Calculated properties

1. OH/H-terminated Si(100)-(2×1) (one of each per dimer, all OH on the same side of the dimer row), Mg atom (bonded to 10 C, and to O of the surface) of intact adsorbed MgCp2, surface coverage 0.85 nm⁻²: HSE06 ΔSCF on r2SCAN+rVV10 geometries (remark: its lab check passed, but had no case like this; its calibration, in a metal, may not carry over) Mg 2p3/2 BE (vs. E_vac of the adsorbate-free surface, one-point calibration to experiment) 55.42 eV
2. hydroxylated MgO(111), with 13.1 bridging OH per nm², surface Mg atom (bonded to 5 O; 1.1 Å below the adsorbate-free surface's top heavy atom; one of 2 alike) beside intact adsorbed SiCl4, coverage 1.09 per nm²: HSE06 ΔSCF on r2SCAN+rVV10 geometries (remark: its lab check passed, but had no case like this; its calibration, in a metal, may not carry over; a bond of the surface opens) Mg 2p3/2 BE (vs. E_vac of the adsorbate-free surface, one-point calibration to experiment) 51.89 eV
3. clean (10-10)-oriented AlN surface, Mg atom (bonded to 4 C, and to 2 N and Al of the surface) of intact adsorbed MgCp2, surface coverage 1.08 nm⁻²: PBEsol ΔSCF on r2SCAN+rVV10 geometries (remark: its lab check passed, but had no case like this; partly dissociated, with a bond stretched by over 18%; its calibration, in a metal, may not carry over) Mg 2p3/2 BE (vs. E_vac of the adsorbate-free surface, one-point calibration to experiment) 55.63 eV
4. gaseous bis(N,N'-diisopropylacetamidinato)magnesium (Mg(iPr-amd)2), Mg atom (bonded to 4 N), isolated molecular species: PBEsol ΔSCF on r2SCAN+rVV10 geometries (remark: its lab check passed, but lacked some of these elements; its calibration, in a metal, may not carry over) vacuum-referenced Mg 2p3/2 core-level binding energy calibrated against one experimental peak 54.70 eV
5. hydroxylated monoclinic HfO2(-111), with 2.3 terminal OH and 2.3 bridging OH per nm², Mg atom (bonded to 6 C, and to 2 O of the surface) of intact adsorbed MgCp2, coverage 0.76 per nm²: r2SCAN ΔSCF on r2SCAN+rVV10 geometries (remark: its lab check passed, but had no case like this; partly dissociated, with a bond stretched by over 18%; its calibration, in a metal, may not carry over) Mg 2p3/2 BE (vs. E_vac of the adsorbate-free surface, one-point calibration to experiment) 55.40 eV
6. bare NiSi(010), in the setting Pnma, whose b is the shortest axis, Mg atom (in C5H5Mg; bonded to 5 C, and to 2 Ni of the surface) of reacted MgCp2 (split into C5H5Mg (on Ni) and C5H5 (on Ni and Si)), coverage 0.89 per nm²: RPBE ΔSCF on r2SCAN+rVV10 geometries (remark: its lab check passed, but had no case like this; the thin slab distorts; the surface is metastable, as it has a lower form; its calibration, in a metal, may not carry over; other products may be lower) Mg 2p3/2 XPS peak position on a Fermi-referenced binding-energy scale calibrated with one measured line 50.09 eV
7. α-cristobalite SiO2(101) with 4.9 Q³ silanols/nm², Mg atom (in H2MgN; bonded to N, and to 2 O of the surface) of the adsorbed product of the step O-Mg(C5H5)* + NH3 → O-Mg(NH2)* + CpH (earlier: MgCp2 binds at O-H and loses Cp as CpH), surface coverage 0.61 nm⁻²: HSE06 ΔSCF on r2SCAN+rVV10 geometries (remark: its lab check passed, but had no case like this; its calibration, in a metal, may not carry over; the product may have lower forms) Mg 2p3/2 BE (vs. E_vac of the adsorbate-free surface, one-point calibration to experiment) 56.50 eV
8. clean Rh(111), Mg atom (in C5H5Mg; bonded to 5 C, and to 3 Rh of the surface) of reacted MgCp2 (split into C5H5Mg (on Rh) and C5H5 (on Rh)), surface coverage 1.01 nm⁻²: RPBE ΔSCF on r2SCAN+rVV10 geometries (remark: its lab check passed, but had no case like this; its calibration, in a metal, may not carry over; other products may be lower) Mg 2p3/2 XPS peak position on a Fermi-referenced binding-energy scale calibrated with one measured line 49.50 eV
9. clean amorphous InGaZnO4 surface, Mg atom (in C5H5Mg; bonded to 3 C, and to 3 O of the surface) of reacted MgCp2 (split into C5H5Mg (on O and Zn) and C5H5 (on In)), surface coverage 0.86 nm⁻²: r2SCAN ΔSCF on r2SCAN+rVV10 geometries (remark: its lab check passed, but had no case like this; one small patch, and a learned potential made the glass; its calibration, in a metal, may not carry over; other products may be lower) Mg 2p3/2 BE (vs. E_vac of the adsorbate-free surface, one-point calibration to experiment) 56.07 eV